YSc5In2N8 [R3m] (uniaxial ε_[11-20] = +4.5%, ε_⊥ = 0) was studied in PBE (remark: doubtful), where its electron effective mass m* equals 0.48 m₀.
Within PBEsol, Li4ScNbN4 [P2/m] (-2% uniaxial strain along [100]) is found to have a volume per atom of 9.2 Å³ per atom.
Hg2OI [C2/c] (+1.6% uniaxial strain along [100], other dimensions held) was studied in PBE+D3(BJ), where its average nearest-neighbour interatomic distance equals 2.394 Å, its shortest center-to-vertex distance in the O coordination polyhedron equals 2.145 Å and its d_max from O to its first coordination shell equals 2.191 Å.
Within PBE, BiRuO3 [R3c] (under biaxial strain of -3.6% in the (0001) plane, other dimensions fixed) is found to have an average nearest-neighbour interatomic distance of 2.071 Å, a shortest center-to-vertex distance in the Ru coordination polyhedron of 2.013 Å and a d_max from Ru to its first coordination shell of 2.021 Å.
Within MACE-MPA-0 (machine-learned potential), AuInSeTe [R3m] is found to have a volume per atom of 32.9 Å³ per atom.
Pb3Se2Te [I4/mmm] was studied in PBEsol, where its formation energy from the elements equals -0.46 eV/atom.
Within PBEsol, InGaCuO4 [R3m] (ε_[0001] = -1%, uniaxial) is found to have a strain averaged over the two transverse directions of 0.380 %.
Within PET-OMat-S (machine-learned potential), TaRuRhCo [Pmmm] (ε_[010] = -3%, uniaxial) is found to have a lowest zone-centre optic mode frequency (negative when imaginary) of 127.1 cm^-1.